DFT results

Ta3Mo5 (space group Im-3m, #229) by r2SCAN -> density of states within about 0.2 eV of the Fermi energy 0.483 states/eV per atom
NbRh2Al3 (space group P4/mmm, #123), +2% equibiaxial strain in (001), other strain components zero by OFR2 -> density of states within about 0.2 eV of the Fermi energy 0.404 states/eV per atom, strain energy 13.83 meV/atom, average in-plane normal stress (+ tensile, − compressive) 7.909 GPa
SrCa3Ge4 (space group Cm), +1% uniaxial strain along [100] by HSE06 -> density of states within about 0.2 eV of the Fermi energy 0.302 states/eV per atom, strain energy 0.538 meV/atom, uniaxial stress σ (positive in tension) 0.745 GPa
alpha-tungsten monoboride by rSCAN -> density of states within about 0.2 eV of the Fermi energy 0.280 states/eV per atom
Cd4Al (space group Immm, #71), in the Mg4Al lattice by r2SCAN -> density of states within about 0.2 eV of the Fermi energy 0.337 states/eV per atom
HfMoS3Te (space group P3m1), at 4 GPa by rev-vdW-DF2 -> density of states within about 0.2 eV of the Fermi energy 0.684 states/eV per atom
CaPdAlSi2 (space group I-4m2, #119), +3.6% equibiaxial strain in (100), other strain components zero by r2SCAN -> density of states within about 0.2 eV of the Fermi energy 0.210 states/eV per atom, strain energy 32.75 meV/atom, average in-plane normal stress (+ tensile, − compressive) 7.613 GPa
InAl3N2As2 (space group P3m1, #156) by r2SCAN -> density of states within about 0.2 eV of the Fermi energy 0.054 states/eV per atom